{"compound": "clean TiN (100) facet", "system": "reaction MoCl5 → MoCl4* + Cl* at a full inhibitor layer of thiophene (bound by thiophene → C4H3S* + ½ H2; 3.9 per nm²), less one molecule per cell,, cell footprint 1.78 nm², gas pressure set to 10 Pa", "method": "transition-state theory on optB88-vdW//r2SCAN+rVV10", "remark": "not checked against measurements; with estimated vibrations", "activation energy for reaction out of the adsorbed state from the Arrhenius equation at 400 °C [eV]": 0.44, "log k (base 10, k in s⁻¹) for the surface reaction from the adsorbed state at 400 °C": 9.9, "common logarithm of the rate coefficient for the reverse process (per second) at 400 °C": 8.2}
{"compound": "an O vacancy near the interface of SiO2 on the polar faces of 4H-SiC", "system": "5.2 Å into the amorphous SiO2 from interface 1, the Si face, (0001), of 4H-SiC against SiO2, total charge 0, reaction: Si-Si + HF → Si-F + H-Si", "method": "DFT-HSE06", "remark": "one path at one site in one model; not checked against measurements", "initial-state energy on the reaction path, measured from the bare neutral site and isolated HF [eV]": -0.07, "ETS relative to neutral site + HF(g) [eV]": 1.48, "final-state energy, EFS, with the bare neutral site and HF in the gas phase as the energy zero [eV]": -2.35}
{"compound": "TiSi2", "space_group": "Cmcm", "system": "off-center Ni on Ti's site", "method": "RPBE", "remark": "not checked against measurements", "defect formation energy relative to the lowest-energy Ni site at the Ti-rich limit where a native defect becomes spontaneous [eV]": 3.03, "defect formation energy relative to the lowest-energy Ni site at the Si-rich limit where a native defect becomes spontaneous [eV]": 0.00, "defect formation energy relative to the lowest-energy Ni site, with chemical potentials halfway between their extremes [eV]": 1.39}
{"compound": "transformation of Si(OH)₃(OGe(OH)₃) into Si(OH)₃(OP(O)(OH)₂) by aqueous H₃PO₄ with release of Ge(OH)₄", "system": "undissociated solutes at 1 mol L⁻¹ in pure water, no explicit solvent molecules", "method": "PBE0-D3(BJ)/SMD//B3LYP-D4", "remark": "checked against only a few measurements", "ΔG at 25 °C [kJ/mol]": 2.7}
{"compound": "reaction Ru(EtCp)* + O* → Ru(cyclo[C(CH2CH3)CCHCHCH])* + OH* on Ru(10-15)", "method": "rev-vdW-DF2", "remark": "this method puts whole depositions too far uphill", "surface reaction energy ΔE, each adsorbate in its own cell [eV]": 0.53}
{"compound": "amorphous Si3N4 with 4.3 NH2 and 4.3 NH per nm²", "system": "reaction N-H* + Mo(MeCp)(CO)2(NO) → N-Mo(CO)2(NO)* + MeCpH (Mo(MeCp)(CO)2(NO) = dicarbonyl(methylcyclopentadienyl)(nitrosyl)molybdenum) at a full inhibitor layer of acetylacetone (enol) (bound by Hacac + NH2* → C5H7O2* + NH3; 3.4 per nm²), less one molecule per cell,, 1.16 nm² cell", "method": "rev-vdW-DF2//r2SCAN+rVV10", "remark": "not checked against measurements; its edge-sharing tetrahedra may be unusually reactive; one patch of a glass that a learned potential made; the separated products may be too high; the slab has a lower form", "energy of the separated products relative to the separated reactants [eV]": 2.06}
{"compound": "amorphous Al₂O₃ with 7.2×10¹⁴ OH/cm²", "system": "reaction O-H* + GeH4 → O-GeH3* + H2, 1.11 nm² of surface per supercell", "method": "optB88-vdW//r2SCAN+rVV10", "remark": "not checked against measurements; one patch of a glass that a learned potential made; other bonds change too; the slab has a lower form", "final-state energy with products adsorbed, relative to reactants at infinite separation [eV]": -0.38, "energy of the separated products relative to the separated reactants [eV]": -0.29, "energy cost of desorbing the volatile by-product [eV]": 0.09}
{"compound": "gas-phase reaction Se(SiMe3)2 + H2O → Se(SiMe3)(OH) + SiHMe3", "method": "PBE0-D3(BJ)", "remark": "not checked against measurements; the barrier from the reactants' complex may be much higher", "single-step enthalpy barrier at 298 K from separated reactants [kJ/mol]": 380.3, "ΔS‡ (298 K, 1 bar), one step, relative to separated reactants [J/(mol K)]": -125}
{"compound": "trimolybdenum silicide", "space_group": "Pm3̄n", "system": "off-center H on the Mo site", "method": "DFT-r2SCAN", "remark": "not checked against measurements", "defect formation energy relative to the lowest-energy H site at the Mo-rich limit where a native defect becomes spontaneous [eV]": 1.56, "defect formation energy relative to the lowest-energy H site at the Si-rich limit where a native defect becomes spontaneous [eV]": 0.59, "defect formation energy relative to the lowest-energy H site, with chemical potentials halfway between their extremes [eV]": 1.08}
{"compound": "gaseous CH2=C=O⁻", "system": "doublet, anion of: ketene", "method": "ωB97X-D3(BJ)", "remark": "the ion is at best metastable", "q_Hirshfeld(CH₂ group) [e]": -0.42, "Hirshfeld atomic charge of the C with no bonds to H [e]": -0.18, "q_Hirshfeld(O) [e]": -0.40, "Hirshfeld Nα − Nβ for the CH₂ group": 0.15, "Hirshfeld spin population of the carbon atom with no attached hydrogen": 0.56, "Hirshfeld ρs(O)": 0.29}
{"compound": "sinoite (disilicon dinitride oxide)", "system": "nickel interstitial (Niᵢ), atoms exchanged with reservoirs of the pure elements", "method": "DFT-HSE06", "remark": "a lower state may be missing; a hybrid suits this metal reservoir poorly; not checked against measurements", "defect formation energy E^f for a mid-gap Fermi level [eV]": 2.34, "favored charge state for the Fermi level at the gap center [e]": 1, "defect formation energy at the valence band maximum (q = +2) [eV]": -2.25, "defect formation energy at the valence band maximum (q = +1) [eV]": -0.96, "defect formation energy at the valence band maximum (q = 0) [eV]": 3.35, "defect formation energy at the valence band maximum (q = -1) [eV]": 8.16}
{"compound": "the reaction Mo(CH3C(CH2)(CH3)N)* → Mo* + CH3C(CH2)(CH3)N* on Si-terminated tetragonal MoSi2(112)", "method": "harmonic transition-state theory on RPBE//rev-vdW-DF2", "remark": "no saddle, and the path may rise further", "log10 of the forward rate coefficient in s⁻¹ at 200 °C": -1.6, "log10 of the forward rate coefficient in s⁻¹ at 300 °C": 0.8, "log10 of the forward rate coefficient in s⁻¹ at 400 °C": 2.5}
{"compound": "solution-phase reaction SiF(OSiH₃)₃ + H₂SO₄ → SiF(OSiH₃)₂(OS(O)₂(OH)) + SiH₃(OH) (solvent: water)", "system": "undissociated solutes at 1 mol L⁻¹ in pure water, no explicit solvent molecules", "method": "r2SCAN-D4/SMD//B3LYP-D4", "remark": "checked against only a few measurements", "ΔG at 25 °C [kJ/mol]": 33.0}
{"compound": "Si(111):H (1 H per top Si)", "system": "etch step (*Si)Si(OH)3 → *Si(OH) + Si(OH)2(g) (Si(OH)2 leaving), simulation box with 1.15 nm² in-plane area", "method": "rev-vdW-DF2//r2SCAN+rVV10", "remark": "r2SCAN+rVV10 missed its lab check on desorption", "reaction energy ΔE with the products at infinite separation [eV]": 1.98}
{"compound": "O vacancy in a stack of orthorhombic Hf0.5Zr0.5O2 between W(001) electrodes with 6.0 more O per nm²", "system": "site bound to 2 Hf and 1 Zr in the o-Hf₀.₅Zr₀.₅O₂ layer, 3.9 Å away from the electrode's terminating plane at interface 2, defect density 7.5 × 10¹³ cm⁻²", "method": "DFT-r2SCAN", "remark": "one site in one model", "defect-to-electrode electron transfer (Bader charge analysis)": 0.84, "distance between the closest Zr and Hf atoms across the vacancy [Å]": 3.92}
{"compound": "amorphous HfO₂ with 6.7×10¹⁴ OH/cm²", "system": "reaction O-[C6H11]* + Ru(EtCp)2 → O-Ru(EtCp)* + [C6H11]EtCp (Ru(EtCp)2 = bis(ethylcyclopentadienyl)ruthenium) at a full inhibitor layer of 3-hexyne (bound by hexyne + H* → C6H11*; 2.5 per nm²), 1.19 nm² of surface per supercell", "method": "HSE06-D3(BJ)//r2SCAN+rVV10", "remark": "not checked against measurements; one patch of a glass that a learned potential made", "final-state energy with products adsorbed, relative to reactants at infinite separation [eV]": 1.73}
{"compound": "dissociative electron attachment to gas-phase MoF₅(SH) forming SH⁻ and MoF₅", "method": "r2SCAN-D4//ωB97X-D3(BJ)", "remark": "not checked against measurements", "thermochemical threshold Eth(0 K) [eV]": -0.54}
{"compound": "Ga_Se in free-standing monolayer 2H-WSe₂", "method": "DFT-HSE06", "remark": "not checked against measurements", "E_f (q = 0) vs. solid Ga and solid Se [eV]": 3.54}
{"compound": "polar dissociation of an isolated BClI₂ molecule to BI₂⁺ and Cl⁻ by electron impact", "method": "B2GP-PLYP-D3(BJ)//ωB97X-D3(BJ)", "remark": "not checked against measurements", "thermochemical threshold Eth(0 K) [eV]": 8.10}
{"compound": "amorphous multicomponent oxide with In, Ga and Zn cations in a mole ratio of 2:1:1", "system": "O atom (bonded to 2 In and 2 Zn; 2.44 Å from the defect) at an O vacancy (charge +2; the missing O was bonded to 2 In, 1 Ga and 1 Zn; nearest metals Zn at 2.2 Å, Ga at 2.4 Å, In at 2.4 Å, In at 2.6 Å and Zn at 3.5 Å)", "method": "LAK on r2SCAN geometries", "remark": "such values missed their lab check; a learned potential made the glass", "¹⁷O QCC (C_Q) [MHz]": 2.12}
{"compound": "NiAl(110) with 1.1 Cl per nm² on its terrace", "system": "etch step *NiCl + *Cl → NiCl2(g) (the Ni is an adatom, and takes Cl from the terrace), 0.92 nm² cell", "method": "RPBE//r2SCAN+rVV10", "remark": "not checked against measurements; the open-shell product is less sure", "ΔE_rxn (to separated products) [eV]": 1.63, "desorption energy of the gas-phase product from its most stable adsorbed configuration found [eV]": 1.96}
{"compound": "AlN:La (4.17 cat%), layered hexagonal structure with the layers fixed flat", "system": "fully relaxed, single Al₄₆La₂N₄₈ SQS", "method": "DFT (LDA)", "remark": "not checked against measurements", "a [Å]": 3.314, "lattice parameter c [Å]": 4.201}
{"compound": "reaction [Fe(C₃H₄N₂)(H₂O)₅]³⁺ + C₃H₄N₂ ⇌ [Fe(C₃H₄N₂)₂(H₂O)₄]³⁺ + H₂O in aqueous solution", "system": "ligand, in any protonation state: pyrazole", "method": "ωB97M-V/SMD//B3LYP-D4 with 12 explicit outer waters", "remark": "this method missed its lab check; the method's mean absolute error on like measurements is 1.8 log units", "log10 of the stability constant at 25 °C": 3.3, "standard Gibbs free energy of reaction at 25 °C [kJ/mol]": -18.7}
{"compound": "amorphous indium zinc oxide with an atomic In:Zn ratio of 1:2", "system": "In atom (neighbours O at 2.09, 2.15, 2.20, 2.25, 2.33 and 2.35 Å; nearest metal Zn at 3.20 Å; 3.96 Å from the defect) at interstitial H (charge 0; as H on metal; nearest metals Zn at 1.8 Å, Zn at 2.0 Å, In at 2.2 Å, Zn at 3.1 Å and Zn at 3.1 Å)", "method": "LAK on r2SCAN geometries", "remark": "a learned potential made the glass; the structure isn't a minimum in HSE06; the isotropic part lacks core polarization; this form is never the stable one in HSE06", "¹¹⁵In isotropic hyperfine coupling constant [MHz]": -40.8, "¹¹⁵In hyperfine coupling tensor principal component (smallest in magnitude) [MHz]": -40.4, "principal hyperfine parameter Aii of ¹¹⁵In (second largest in magnitude) [MHz]": -40.6, "largest-magnitude eigenvalue of the In-115 hyperfine matrix [MHz]": -41.4}